Simulation summary

Q: What does PBEsol give for Mg-doped monoclinic Hf0.5Zr0.5O2 (P21/c) with Mg on 6.25% of cation sites and charge-compensating vacancies on 3.12% of O sites (in-plane lattice fixed to the polar phase's (111) plane at 0% biaxial strain, most stable orientation of this phase, one Hf15Zr15Mg2O62 special quasirandom structure) (remark: not checked against measurements; the monoclinic phase is strongly distorted)?
A: The film energy relative to the polar orthorhombic phase (Pca2_1) film is 28.9 meV per formula unit.

Q: What does PBEsol give for t-phase Hf0.5Zr0.5O2 (P42/nmc) with 3.12% Ba (cation-site basis) and 1.56% compensating O vacancies (O-site basis) (in-plane lattice fixed to the polar phase's (111) plane at -3% biaxial strain, most stable orientation of this phase, one Zr16Hf15BaO63 special quasirandom structure) (remark: the same calculation in r2SCAN+rVV10 missed its lab check; the tetragonal cell is distorted, and is tetragonal only on average)?
A: The film energy relative to the polar orthorhombic phase (Pca2_1) film is -32.9 meV per formula unit.

Q: What does r2SCAN give for antipolar orthorhombic (Pbca) ZrO2 with Er on 6.25% of the cation sites and compensating vacancies on 1.56% of the O sites (clamped to the polar phase's (001) plane at -2% biaxial strain, in its own lowest orientation, one quasi-random Zr30Er2O63 cell) (remark: not checked against measurements)?
A: The film energy relative to the polar orthorhombic phase (Pca2_1) film is -35.0 meV per formula unit.

Q: What does r2SCAN give for orthorhombic Hf0.5Zr0.5O2 (space group Pbca, antipolar) (in-plane lattice fixed to the polar phase's (011) plane at 0% biaxial strain, most stable orientation of this phase, one Hf16Zr16O64 special quasirandom structure) (remark: not checked against measurements)?
A: The film energy relative to the polar orthorhombic phase (Pca2_1) film is -12.3 meV per formula unit.

Task: estimate the r2SCAN result for monoclinic (P21/c) Hf0.5Zr0.5O2 with Ti on 12.5% of the cation sites (clamped to the polar phase's (001) plane at 0% biaxial strain, in its own lowest orientation, one quasi-random Hf14Zr14Ti4O64 cell) (remark: not checked against measurements).
Answer: film energy relative to the polar orthorhombic phase (Pca2_1) film -46.5 meV per formula unit

Task: estimate the r2SCAN+rVV10 result for P21/c-phase ZrO2 with an uncompensated oxygen-vacancy concentration of 3.12% of oxygen sites (in its most stable orientation for a coherent match to the (001) plane of the polar polymorph under 0% biaxial strain, Zr32O62 supercell) (remark: not checked against measurements).
Answer: film energy relative to the polar orthorhombic phase (Pca2_1) film -23.5 meV per formula unit

Task: estimate the r2SCAN result for antipolar orthorhombic (Pbca) ZrO2 (clamped to the polar phase's (101) plane at 0% biaxial strain, in its own lowest orientation) (remark: not checked against measurements).
Answer: film energy relative to the polar orthorhombic phase (Pca2_1) film -8.9 meV per formula unit

Task: estimate the LDA result for antipolar orthorhombic (Pbca) Hf0.5Zr0.5O2 with Sr on 6.25% of the cation sites and compensating vacancies on 3.12% of the O sites (clamped to the polar phase's (111) plane at +2% biaxial strain, in its own lowest orientation, one quasi-random Hf15Zr15Sr2O62 cell) (remark: not checked against measurements).
Answer: film energy relative to the polar orthorhombic phase (Pca2_1) film -13.5 meV per formula unit

Task: estimate the PBEsol result for monoclinic (P21/c) HfO2 with Sc on 6.25% of the cation sites and compensating vacancies on 1.56% of the O sites (clamped to the polar phase's (001) plane at -2% biaxial strain, in its own lowest orientation, one quasi-random Hf30Sc2O63 cell) (remark: not checked against measurements).
Answer: film energy relative to the polar orthorhombic phase (Pca2_1) film -48.3 meV per formula unit

Q: What does HSE06 on r2SCAN+rVV10 geometries give for antipolar Pbca-HfO2 with 12.5% of the host cations replaced by cerium (in-plane lattice fixed to the polar phase's (001) plane at 0% biaxial strain, most stable orientation of this phase, one Hf28Ce4O64 special quasirandom structure) (remark: not checked against measurements)?
A: The film energy relative to the polar orthorhombic phase (Pca2_1) film is -3.4 meV per formula unit.

Q: What does LDA give for polar orthorhombic (Pca21) HfO2 with Mg on 6.25% of the cation sites and compensating vacancies on 3.12% of the O sites (clamped to the polar phase's (111) plane at -2% biaxial strain, in its own lowest orientation, one quasi-random Hf30Mg2O62 cell) (remark: not checked against measurements)?
A: The film energy relative to the polar orthorhombic phase (Pca2_1) film is 0.0 meV per formula unit.

Task: estimate the r2SCAN result for tetragonal (P42/nmc) HfO2 with Y on 6.25% of the cation sites and Ta on 6.25% of the cation sites (clamped to the polar phase's (001) plane at -2% biaxial strain, in its own lowest orientation, one quasi-random Hf28Y2Ta2O64 cell) (remark: the same calculation in r2SCAN+rVV10 missed its lab check; the tetragonal cell is distorted, and is tetragonal only on average).
Answer: film energy relative to the polar orthorhombic phase (Pca2_1) film 35.7 meV per formula unit

Q: What does r2SCAN+rVV10 give for tetragonal (P42/nmc) HfO2 with In on 6.25% of the cation sites and compensating vacancies on 1.56% of the O sites (clamped to the polar phase's (111) plane at +2% biaxial strain, in its own lowest orientation, one quasi-random Hf30In2O63 cell) (remark: this method missed its lab check; the tetragonal cell is distorted, and is tetragonal only on average)?
A: The film energy relative to the polar orthorhombic phase (Pca2_1) film is 31.3 meV per formula unit.

Q: What does r2SCAN+rVV10 give for vacancy-compensated La-doped Pca2₁ HfO2, La on 12.5% of cation sites and vacancies on 3.12% of O sites (in-plane lattice fixed to the polar phase's (001) plane at 0% biaxial strain, most stable orientation of this phase, one Hf28La4O62 special quasirandom structure) (remark: not checked against measurements)?
A: The film energy relative to the polar orthorhombic phase (Pca2_1) film is 0.0 meV per formula unit.

Q: What does r2SCAN give for polar orthorhombic (Pca21) HfO2 with Ti on 12.5% of the cation sites (clamped to the polar phase's (111) plane at 0% biaxial strain, in its own lowest orientation, one quasi-random Hf28Ti4O64 cell) (remark: not checked against measurements)?
A: The film energy relative to the polar orthorhombic phase (Pca2_1) film is 0.0 meV per formula unit.

Task: estimate the r2SCAN+rVV10 result for monoclinic (P21/c) Hf0.5Zr0.5O2 with Ba on 6.25% of the cation sites and compensating vacancies on 3.12% of the O sites (clamped to the polar phase's (111) plane at 0% biaxial strain, in its own lowest orientation, one quasi-random Hf15Zr15Ba2O62 cell) (remark: not checked against measurements).
Answer: film energy relative to the polar orthorhombic phase (Pca2_1) film 70.1 meV per formula unit